Calculated properties

gaseous MoMeF4⁺, singlet, cation of: tetrafluoro(methyl)molybdenum; B2GP-PLYP-D3(BJ)//ωB97X-D3(BJ) (remark: a ground state's spin is unsure); electronic energy of the triplet relative to the singlet: 0.29 eV
gaseous Zr(NEt2)2, name: bis(diethylamido)zirconium; B2GP-PLYP-D3(BJ)//ωB97X-D3(BJ) (remark: a ground state's spin is unsure); electronic energy of the triplet relative to the singlet: 0.04 eV
gaseous HfCpMe, name: (cyclopentadienyl)(methyl)hafnium; PBE0-D3(BJ)//ωB97X-D3(BJ); electronic energy of the triplet relative to the singlet: 0.05 eV
gaseous Hf(EtCp)⁺, singlet, cation of: (ethylcyclopentadienyl)hafnium; PBE0-D3(BJ)//ωB97X-D3(BJ) (remark: a ground state's spin is unsure); electronic energy of the triplet relative to the singlet: -0.04 eV
gaseous Ru(NMe2)3⁺, singlet, cation of: tris(dimethylamido)ruthenium; B2GP-PLYP-D3(BJ)//ωB97X-D3(BJ); electronic energy of the triplet relative to the singlet: 0.58 eV
gaseous HfMeF, name: fluoro(methyl)hafnium; B2GP-PLYP-D3(BJ)//ωB97X-D3(BJ) (remark: the spin-orbit correction may lower a closed shell slightly too much); electronic energy of the triplet relative to the singlet: 0.52 eV
gaseous HfCpF, name: (cyclopentadienyl)fluorohafnium; B2GP-PLYP-D3(BJ)//ωB97X-D3(BJ); electronic energy of the triplet relative to the singlet: 0.13 eV
gaseous IrOF, name: fluorooxoiridium; PBE0-D3(BJ)//ωB97X-D3(BJ); electronic energy of the triplet relative to the singlet: 0.53 eV
gaseous Hf(MeCp)(NMe2)2⁻, singlet, anion of: bis(dimethylamido)(methylcyclopentadienyl)hafnium; ωB97M-V//ωB97X-D3(BJ) (remark: more diffuse functions might bind the anion more); electronic energy of the triplet relative to the singlet: 0.40 eV